Formula, Space group, Theory, Result
LiBa2AgAs2, P-6m2, r²SCAN+rVV10, cell volume per atom 27.1 Å³/atom
sodium metasilicate, "Cmc21, orthorhombic", "a calculation of effective masses (r²SCAN on HSE06's structure, without spin-orbit coupling)", "average hole effective mass 4.46 m_e; electron DOS mass 0.48 m_e; smallest principal value of the conduction-band effective mass tensor 0.47 m_e; heaviest principal electron mass 0.49 m_e; splitting between the lowest and next conduction bands at the conduction band minimum 4.15 eV; m*_DOS,h 8.53 m_e"